HfZrO4 (space group #7), vacancy–Sr defect pair (v_O–Sr_Hf), polar orthorhombic phase, Hf and Zr in alternate (001) planes, charge +1, spin 1/2, on the O site with 2 Hf and 1 Zr at a mean 2.11 Å, about C1 symmetry, nucleus: Zr with 7 O at 2.07 to 2.26 Å, 2.07 Å from the atom with the most spin | HSE06 (remark: this charge is never the stable one; the isotropic part is numerically unsure by about 3 MHz; the isotropic part lacks core polarization) | smallest-magnitude principal value of the ⁹¹Zr hyperfine tensor: 5.50 MHz | intermediate-magnitude principal value of the ⁹¹Zr hyperfine tensor: 7.29 MHz | A(⁹¹Zr) principal value (largest in magnitude): 8.11 MHz
monoclinic ZrO2 (space group P21/c), Cl on O's site next to Ga on Zr's site, charge +1, spin 1/2, on the O site with 3 Zr at a mean 2.09 Å, about C1 symmetry, nucleus: Zr with 7 O at 2.06 to 2.37 Å, 2.11 Å from the atom with the most spin | HSE06 (remark: this charge is never the stable one; the isotropic part is numerically unsure by about 3 MHz; the isotropic part lacks core polarization) | smallest-magnitude principal value of the ⁹¹Zr hyperfine tensor: 9.16 MHz | intermediate-magnitude principal value of the ⁹¹Zr hyperfine tensor: 9.94 MHz | A(⁹¹Zr) principal value (largest in magnitude): 11.1 MHz